Computed values

| formula | theory | shortest distance across [Å] | interface dipole [eV] |
|---|---|---|---|
| cubic Si (100) with a fcc Pb (100) overlayer | r2SCAN+rVV10 | 2.82 | -1.12 |
| monoclinic Bi₂O₃ (010) with a rhombohedral Sb (0001) overlayer | r2SCAN+rVV10 | 2.10 | 1.08 |